Calculated properties

Q: What does v2-sregTM give for a sheet of Ni5 Se2 Si1 (I4/mmm, tetragonal) (number of layers: 3)?
A: The vacuum work function is 4.73 eV.

Q: What does vdW-DF2 give for a Cl atom occupying a S lattice site (ClS) (site 3 of 3) in a sheet of indium(III) sulfide (In2S3) (1 of 12 replaced) (remark: doubtful)?
A: The vacuum work function is 4.85 eV.

Task: estimate the r²SCAN+D3(BJ)-ATM+SOC result for the (001) surface of ScHf4N4 (I4/m) (6.7 Å film).
Answer: vacuum work function 2.40 eV

Task: estimate the PBEsol+D3(BJ) result for the (100) surface of SrAu2Zn2 (I4/mmm) (8.4 Å film).
Answer: vacuum work function 3.71 eV

Task: estimate the LDA result for a (100)-oriented surface of molybdenum diphosphide (MoP2) (Cmc2_1, orthorhombic) (d_slab = 4.7 Å).
Answer: vacuum work function 4.45 eV

Q: What does r²SCAN+SOC give for the (11-20) surface of Mo4C3 (R3m) (7.5 Å film)?
A: The vacuum work function is 4.25 eV.

Task: estimate the HSE06 result for a (010)-oriented surface of Pd2 Si1 Yb1 (Pnma, orthorhombic) (d_slab = 6.9 Å).
Answer: vacuum work function 3.84 eV

Task: estimate the r2SCAN result for a (010)-oriented surface of Ru3 Ta1 Ti2 (Cmmm, orthorhombic) (d_slab = 19.5 Å).
Answer: vacuum work function 4.56 eV

Q: What does vdW-DF2 give for a (11-20)-oriented surface of Pb2 S1 Sn1 Te2 (P-3m1, trigonal) (d_slab = 6.6 Å)?
A: The vacuum work function is 4.27 eV.

Q: What does PBEsol give for a (10-10)-oriented surface of Co1 Fe1 Si1 (P-62m, hexagonal) (d_slab = 15.2 Å)?
A: The vacuum work function is 4.66 eV.

Q: What does vdW-DF3-opt1 give for the (100) surface of Zr8Cu (I4/mmm) (18.9 Å film)?
A: The vacuum work function is 3.61 eV.

Q: What does SG4 give for a (100)-oriented surface of Ca1 Cu1 Mg1 (P4/nmm, tetragonal) (d_slab = 16.9 Å)?
A: The vacuum work function is 3.04 eV.

Q: What does HSE12s give for a (001)-oriented surface of Al4 Co1 Gd2 Ge2 (I4/mmm, tetragonal) (d_slab = 9.7 Å)?
A: The vacuum work function is 2.61 eV.

Q: What does PBEsol give for a (100)-oriented surface of Mo1 Ni8 (I4/mmm, tetragonal) (d_slab = 3.7 Å)?
A: The vacuum work function is 4.79 eV.

Task: estimate the r²SCAN+D3(BJ) result for a (100)-oriented surface of Hf1 Nb2 O8 Ti1 (Cmm2, orthorhombic) (d_slab = 10.1 Å).
Answer: vacuum work function 4.24 eV

Q: What does optB88-vdW give for the (10-10) surface of CrRh5 (P-62m) (12.0 Å film)?
A: The vacuum work function is 4.46 eV.